DFT results

HSE06@PBE predicts that the (010) surface of Na3AlGeSe (Ima2) (6.9 Å film) has an ionization energy of 2.92 eV.

DFT-PBEsol predicts that a (100)-oriented Cd3SeS2 surface (No. 44) (10.4 Å film) has an ionization energy of 5.85 eV.

DFT (LDA) gives a 2D sheet of Bi2SbAsSeTe5 (No. 6) (2 layers) (remark: doubtful) an ionization energy of 5.09 eV.

HSE03 predicts that a sheet of HfNI (R-3m) (2 layers) has an ionization energy of 5.40 eV.

Experimentally, SiO2 (amorphous) has an ionisation energy of 9.4 eV. DFT-PBEsol predicts that the (10-10) surface plane of low quartz (SiO2) (11.4 Å film) has an ionization energy of 7.41 eV.

r2SCAN+D3(BJ) predicts that a 2D sheet of Bi2Sb2SeTe5 (No. 6) (2 layers) (remark: doubtful) has an ionization energy of 4.88 eV.

DFT-PBEsol gives a (11-20)-oriented ferroelectric TaLiO3 surface (No. 161) (5.1 Å film) an ionization energy of 6.35 eV.

DFT (r2SCAN) gives a (110)-oriented ordered Sc0.5In0.5N surface (No. 123) (11.4 Å film) an ionization energy of 3.86 eV.

HSEsol gives the (10-10) surface of wurtzite InN (P63mc) (9.2 Å film) an ionization energy of 5.68 eV.

DFT (LDA) predicts that a sheet of SnHfO3 (R-3) (1 layer) has an ionization energy of 5.58 eV.

DFT-PBEsol gives the (11-20) surface of delafossite LaCuO2 (R-3m) (9.5 Å film) an ionization energy of 3.46 eV.

PBE0@PBE gives a (110)-oriented zinc-blende Si0.5Ge0.5 surface (15.7 Å film, hydrogen-capped) an ionization energy of 5.08 eV.

DFT-PBE gives a (11-20)-oriented rhombohedral GeTe surface (4.2 Å film) an ionization energy of 4.61 eV.

DFT-PBEsol gives a sheet of InGaTe2 an ionization energy of 5.38 eV.

HSE06@PBE predicts that a (11-20)-oriented Bi2Mg2Sr surface (No. 164) (7.3 Å film) has an ionization energy of 4.42 eV.

DFT-PBE predicts that the (010) surface of GaAl2P3 (Cc) (11.7 Å film) has an ionization energy of 5.61 eV.

revPBE+D3 predicts that a thin (0001)-oriented layer of SnMgO3 (about 10 Å thick, with Ca for the outermost Mg) has an ionization energy of 3.44 eV.

HSE06@PBE gives a 2D sheet of Zn2PCl (remark: doubtful) an ionization energy of 4.69 eV.

HSE06@PBE predicts that the (11-20) surface of MgZnSSe (P3m1) (4.0 Å film) has an ionization energy of 7.14 eV.

DFT (LDA) gives a (110)-oriented zinc-blende SnC surface (7.1 Å film, hydrogen-capped) an ionization energy of 4.74 eV.

PBE0@PBE gives the (11-20) surface of GaAlP2 (P3m1) (9.7 Å film) an ionization energy of 6.43 eV.

DFT (LDA) gives a (0001)-oriented ilmenite NbLiO3 surface (13.9 Å film) an ionization energy of 6.99 eV.

r2SCAN+D3(BJ) predicts that a sheet of Hf2Sn2S3Se5 (Cm) (1 layer) has an ionization energy of 6.35 eV.

DFT (r2SCAN) gives the (101) surface plane of cooperite (PtS) (9.0 Å film) an ionization energy of 5.62 eV.

DFT-PBE gives a (11-20)-oriented Al3P2As surface (No. 156) (7.8 Å film) an ionization energy of 5.60 eV.

DFT (r2SCAN) predicts that the point defect As_Se in a sheet of ordered InSe0.5S0.5 (1 in 8) has an ionization energy of 6.14 eV.

hybrid DFT (HSE06) gives a (11-20)-oriented Al2NP surface (No. 156) (8.7 Å film) an ionization energy of 5.54 eV.

DFT (r2SCAN) predicts that a (11-20)-oriented AlGaNP surface (No. 156) (8.7 Å film) has an ionization energy of 5.16 eV.

DFT-PBE predicts that the (110) surface of ScBN2 (C2/m) (7.8 Å film) has an ionization energy of 4.32 eV.

HSE06@PBE gives a sheet of HfSSe (P3m1) (4 layers) an ionization energy of 6.12 eV.

PBE0@PBE predicts that the (001) surface of scheelite-type NaO4I (I41/a) (5.9 Å film) has an ionization energy of 9.92 eV.

r2SCAN+D3(BJ) predicts that a (110)-oriented ordered HgSe0.5Te0.5 surface (No. 26) (7.7 Å film) has an ionization energy of 5.25 eV.